| compound | space group | system | theory | remark | result |
|---|---|---|---|---|---|
| GaAs | F4̄3m | ordered alloy with Mg substituting for 1 of 8 Ga atoms, neutral Ga₇MgAs₈ supercell, space group F4̄3m, uniaxial tension along [111], all other stress components relaxed | DFT-r2SCAN | - | strain energy at 14.4% tensile strain 131.5 meV per atom; strain energy at 15% tensile strain 141.3 meV per atom; strain energy at 15.6% tensile strain 150.9 meV per atom; strain energy at 16.2% tensile strain 160.2 meV per atom; strain energy at 17.5% tensile strain 175.1 meV per atom |
| InP | F4̄3m | ordered alloy with Ga substituting for 1 of 8 In atoms, F4̄3m In₇GaP₈ cell, zero net charge, (111)[112̄] shear deformation with all other strains free to relax | DFT-r2SCAN | - | energy increase ΔE relative to the unsheared crystal at 42% shear strain 237.1 meV per atom |
| GaN | P6₃mc | ordered alloy with Sc substituting for 1 of 6 Ga atoms, wurtzite phase, neutral Ga₅ScN₆ cell with P31m symmetry, under uniaxial tensile stress in the [0001] direction | DFT-r2SCAN | - | strain energy at 13.9% tensile strain 174.3 meV per atom; strain energy at 14.5% tensile strain 186.8 meV per atom; strain energy at 15% tensile strain 196.8 meV per atom; strain energy at 15.3% tensile strain 203.2 meV per atom; strain energy at 15.6% tensile strain 209.6 meV per atom; strain energy at 16.2% tensile strain 221.8 meV per atom |
| Ge | Fd3̄m | uniaxial strain ⊥ (111), zero transverse strain | DFT-r2SCAN | - | strain energy at 18% tensile strain 249.1 meV per atom; strain energy at 19.5% tensile strain 279.6 meV per atom; strain energy at 21% tensile strain 308.9 meV per atom |
| Si | Fd3̄m | ordered alloy with Zn substituting for 1 of 16 Si atoms, F4̄3m Si₁₅Zn cell, zero net charge, (111)[112̄] shear deformation with all other strains free to relax | DFT-r2SCAN | - | energy increase ΔE relative to the unsheared crystal at 1.4% shear strain 0.5 meV per atom; energy increase ΔE relative to the unsheared crystal at 3.5% shear strain 2.7 meV per atom; energy increase ΔE relative to the unsheared crystal at 7% shear strain 10.6 meV per atom; energy increase ΔE relative to the unsheared crystal at 10.5% shear strain 24.0 meV per atom; energy increase ΔE relative to the unsheared crystal at 14% shear strain 43.2 meV per atom; energy increase ΔE relative to the unsheared crystal at 17.5% shear strain 67.9 meV per atom |
| SiO₂ | P3₁21 | α-quartz structure, uniaxial tension along [21̄1̄0], all other stress components relaxed | DFT-r2SCAN | past the first instability in r2SCAN | strain energy at 35% tensile strain 556.6 meV per atom; strain energy at 36.2% tensile strain 596.7 meV per atom |
| CoSi₂ | Fm3̄m | cubic fluorite phase, [111] tensile loading, zero lateral and shear stresses | DFT-r2SCAN | the structure may change to another form before the highest stress; past the first instability in r2SCAN | strain energy at 25% tensile strain 336.5 meV per atom; strain energy at 27.5% tensile strain 398.3 meV per atom; strain energy at 30% tensile strain 462.3 meV per atom; strain energy at 32.5% tensile strain 527.6 meV per atom; strain energy at 35% tensile strain 592.6 meV per atom; strain energy at 37.5% tensile strain 654.7 meV per atom |
| AlN | P63mc | wurtzite structure, in uniaxial strain normal to (11-20), lateral lattice held | DFT-r2SCAN | past the first instability in r2SCAN | strain energy at 24% tensile strain 512.8 meV per atom; strain energy at 27% tensile strain 612.8 meV per atom; strain energy at 30% tensile strain 713.4 meV per atom; strain energy at 33% tensile strain 812.9 meV per atom; strain energy at 36% tensile strain 910.2 meV per atom |
| Mo | Im3̄m | (111) biaxial tension, equal in-plane strains, zero out-of-plane normal stress | DFT-r2SCAN | past the first instability in r2SCAN | E_strain at 6% biaxial strain 135.4 meV per atom; E_strain at 8% biaxial strain 233.2 meV per atom; E_strain at 10% biaxial strain 351.7 meV per atom; E_strain at 12% biaxial strain 487.3 meV per atom; E_strain at 14% biaxial strain 636.0 meV per atom; E_strain at 16% biaxial strain 793.8 meV per atom |
| C | Fd3̄m | tensile loading in the [210] direction, uniaxial stress state | DFT-r2SCAN | - | strain energy at 1% tensile strain 1.9 meV per atom; strain energy at 2.5% tensile strain 12.0 meV per atom; strain energy at 5% tensile strain 46.4 meV per atom; strain energy at 7.5% tensile strain 100.2 meV per atom; strain energy at 10% tensile strain 170.3 meV per atom; strain energy at 12.5% tensile strain 253.9 meV per atom |